Calculated properties

transition-state theory with Eckart tunneling on ωB97M-V//ωB97X-D3(BJ) gives the gas-phase abstraction Sc(Me-amd)Cp2 + CH3 → Sc(CH3NC(CH2)NCH3)Cp2 + CH4 (Me-amd: N,N'-dimethylacetamidinate) (remark: not checked against measurements) a log10 of the bimolecular rate constant in cm³/(molecule·s) at 100 °C (high-pressure limit) of -19.4, a log10 of the bimolecular rate constant in cm³/(molecule·s) at 200 °C (high-pressure limit) of -18.4, a log10 of the bimolecular rate constant in cm³/(molecule·s) at 300 °C (high-pressure limit) of -17.7 and a log10 of the bimolecular rate constant in cm³/(molecule·s) at 400 °C (high-pressure limit) of -17.2. transition-state theory with Eckart tunneling on PW6B95-D3(BJ)//ωB97X-D3(BJ) predicts that SiCl2(OCH3)2 + CH3OH → SiCl(OCH3)3 + HCl (gas-phase protonolysis) (remark: the same calculation in ωB97M-V missed its lab check on rates; part of the path wasn't followed, so the barrier may be higher) has a log10 of the bimolecular rate constant in cm³/(molecule·s) at 100 °C (high-pressure limit) of -23.5, a log10 of the bimolecular rate constant in cm³/(molecule·s) at 200 °C (high-pressure limit) of -21.7, a log10 of the bimolecular rate constant in cm³/(molecule·s) at 300 °C (high-pressure limit) of -20.4 and a log10 of the bimolecular rate constant in cm³/(molecule·s) at 400 °C (high-pressure limit) of -19.5. transition-state theory with Eckart tunneling on PW6B95-D3(BJ)//ωB97X-D3(BJ) predicts that the gas-phase protolysis MnCp2 + CH3SH → Mn(CH3S)Cp + CpH (remark: the same calculation in ωB97M-V missed its lab check on rates; a ground state's spin is unsure) has a log10 of the bimolecular rate constant in cm³/(molecule·s) at 100 °C (high-pressure limit) of -17.8, a log10 of the bimolecular rate constant in cm³/(molecule·s) at 200 °C (high-pressure limit) of -17.0, a log10 of the bimolecular rate constant in cm³/(molecule·s) at 300 °C (high-pressure limit) of -16.5 and a log10 of the bimolecular rate constant in cm³/(molecule·s) at 400 °C (high-pressure limit) of -16.1. transition-state theory with Eckart tunneling on PW6B95-D3(BJ)//ωB97X-D3(BJ) predicts that the gas-phase reaction Ru(cyclo[CHCHCHCHN])(EtCp) + Si(NH2)4 → Ru(cyclo[CHCHCHCHN])(NH2) + Si(NH2)3(cyclo[C(CH2CH3)CHCHCHCH]) (second reactant: a molecular model of an amino group; surface modeled: silicon nitride) (remark: not checked against measurements) has a log10 of the bimolecular rate constant in cm³/(molecule·s) at 100 °C (high-pressure limit) of -58.1, a log10 of the bimolecular rate constant in cm³/(molecule·s) at 200 °C (high-pressure limit) of -47.5, a log10 of the bimolecular rate constant in cm³/(molecule·s) at 300 °C (high-pressure limit) of -41.5 and a log10 of the bimolecular rate constant in cm³/(molecule·s) at 400 °C (high-pressure limit) of -37.7. transition-state theory with Eckart tunneling on ωB97M-V//ωB97X-D3(BJ) predicts that the ligand-exchange pathway from NbBr5 + SiCl4 to NbBr4Cl + SiBrCl3 in the gas phase (remark: not checked against measurements) has a log10 of the bimolecular rate constant in cm³/(molecule·s) at 100 °C (high-pressure limit) of -29.0, a log10 of the bimolecular rate constant in cm³/(molecule·s) at 200 °C (high-pressure limit) of -26.1, a log10 of the bimolecular rate constant in cm³/(molecule·s) at 300 °C (high-pressure limit) of -24.2 and a log10 of the bimolecular rate constant in cm³/(molecule·s) at 400 °C (high-pressure limit) of -22.8. transition-state theory with Eckart tunneling on r2SCAN-D4//ωB97X-D3(BJ) predicts that Al(C2H5)2I + HI → Al(C2H5)I2 + C2H6 (gas-phase protonolysis) (remark: the same calculation in ωB97M-V missed its lab check on rates) has a log10 of the bimolecular rate constant in cm³/(molecule·s) at 100 °C (high-pressure limit) of -12.5, a log10 of the bimolecular rate constant in cm³/(molecule·s) at 200 °C (high-pressure limit) of -12.7, a log10 of the bimolecular rate constant in cm³/(molecule·s) at 300 °C (high-pressure limit) of -12.8 and a log10 of the bimolecular rate constant in cm³/(molecule·s) at 400 °C (high-pressure limit) of -12.9. transition-state theory with Eckart tunneling on ωB97M-V//ωB97X-D3(BJ) predicts that the gas-phase reaction Hf(MeCp)2(CH3)2 + Si(NH2)4 → Hf(MeCp)(CH3)2(NH2) + Si(NH2)3(cyclo[C(CH3)CHCHCHCH]) (second reactant: a molecular model of an amino group; surface modeled: silicon nitride) (remark: not checked against measurements; another of the model's groups binds in the highest saddle, which may lie too low) has a log10 of the bimolecular rate constant in cm³/(molecule·s) at 100 °C (high-pressure limit) of -41.1, a log10 of the bimolecular rate constant in cm³/(molecule·s) at 200 °C (high-pressure limit) of -35.9, a log10 of the bimolecular rate constant in cm³/(molecule·s) at 300 °C (high-pressure limit) of -32.5 and a log10 of the bimolecular rate constant in cm³/(molecule·s) at 400 °C (high-pressure limit) of -30.1. transition-state theory with Eckart tunneling on PBE0-D3(BJ)//ωB97X-D3(BJ) gives the gas-phase protolysis Ti(CH3)Cl3 + H2O2 → Ti(CH3)(OOH)Cl2 + HCl (remark: the same calculation in ωB97M-V missed its lab check on rates) a log10 of the bimolecular rate constant in cm³/(molecule·s) at 100 °C (high-pressure limit) of -17.9, a log10 of the bimolecular rate constant in cm³/(molecule·s) at 200 °C (high-pressure limit) of -17.2, a log10 of the bimolecular rate constant in cm³/(molecule·s) at 300 °C (high-pressure limit) of -16.7 and a log10 of the bimolecular rate constant in cm³/(molecule·s) at 400 °C (high-pressure limit) of -16.3. transition-state theory with Eckart tunneling on PBE0-D3(BJ)//ωB97X-D3(BJ) predicts that the gas-phase protolysis Sc(MeCp)3 + CH3OH → Sc(CH3O)(MeCp)2 + MeCpH (MeCpH: 1-methylcyclopentadiene) (remark: the same calculation in ωB97M-V missed its lab check on rates; overstated, as the saddle lies below the reactants) has a log10 of the bimolecular rate constant in cm³/(molecule·s) at 100 °C (high-pressure limit) of -10.6, a log10 of the bimolecular rate constant in cm³/(molecule·s) at 200 °C (high-pressure limit) of -11.5, a log10 of the bimolecular rate constant in cm³/(molecule·s) at 300 °C (high-pressure limit) of -12.0 and a log10 of the bimolecular rate constant in cm³/(molecule·s) at 400 °C (high-pressure limit) of -12.3. transition-state theory with Eckart tunneling on CCSD(T)//ωB97X-D3(BJ) predicts that MoHCl4 + H2 → MoH2Cl3 + HCl (gas-phase protonolysis) (remark: the same calculation in ωB97M-V missed its lab check on rates; a lower saddle may exist; its basis overbinds saddles with such heavy atoms, so the barrier is probably too low) has a log10 of the bimolecular rate constant in cm³/(molecule·s) at 100 °C (high-pressure limit) of -25.1, a log10 of the bimolecular rate constant in cm³/(molecule·s) at 200 °C (high-pressure limit) of -22.4, a log10 of the bimolecular rate constant in cm³/(molecule·s) at 300 °C (high-pressure limit) of -20.5 and a log10 of the bimolecular rate constant in cm³/(molecule·s) at 400 °C (high-pressure limit) of -19.2. transition-state theory with Eckart tunneling on ωB97M-V//ωB97X-D3(BJ) predicts that the gas-phase oxidative addition Cu(hfac) + N2H4 → Cu(hfac)(NH2)2 (hfac: hexafluoroacetylacetonate) (remark: this method missed its lab check on rates; spin-contaminated; may be far slower at low pressure; the pair may be trapped as a complex) has a log10 of the bimolecular rate constant in cm³/(molecule·s) at 100 °C (high-pressure limit) of -19.6, a log10 of the bimolecular rate constant in cm³/(molecule·s) at 200 °C (high-pressure limit) of -18.5, a log10 of the bimolecular rate constant in cm³/(molecule·s) at 300 °C (high-pressure limit) of -17.8 and a log10 of the bimolecular rate constant in cm³/(molecule·s) at 400 °C (high-pressure limit) of -17.2. transition-state theory with Eckart tunneling on PW6B95-D3(BJ)//ωB97X-D3(BJ) (ωB97X-V for some structures) gives the gas-phase protolysis Ru(Me-amd)2(CO)2 + (CH3)3CNH2 → Ru((CH3)3CNH)(Me-amd)(CO)2 + HMe-amd (HMe-amd: N,N'-dimethylacetamidine, Me-amd: N,N'-dimethylacetamidinate) (remark: the same calculation in ωB97M-V missed its lab check on rates; in ωB97M-V at 300 °C it's limited by the products' separation, so only an upper bound; overstated, as the saddle lies below the reactants; a second search found a slower path, over a saddle) a log10 of the bimolecular rate constant in cm³/(molecule·s) at 100 °C (high-pressure limit) of -23.6, a log10 of the bimolecular rate constant in cm³/(molecule·s) at 200 °C (high-pressure limit) of -20.3, a log10 of the bimolecular rate constant in cm³/(molecule·s) at 300 °C (high-pressure limit) of -18.2 and a log10 of the bimolecular rate constant in cm³/(molecule·s) at 400 °C (high-pressure limit) of -16.7.